First-principles data

[r2SCAN meta-GGA] monoclinic Ga2S3 (Cc), Sb substituting for Ga (site 1 of 2), 1 in 24: computed largest spacing between adjacent energy levels near the Fermi level = 1.980 eV, computed HOMO-LUMO energy gap ΔE_HL = 1.980 eV [experimental value: undoped Ga2S3 (Cc): band gap 3.2 eV]
[r2SCAN meta-GGA] NaBa3SbO6 (R-3c, no. 167): computed largest spacing between adjacent energy levels near the Fermi level = 3.710 eV, computed HOMO-LUMO energy gap ΔE_HL = 3.710 eV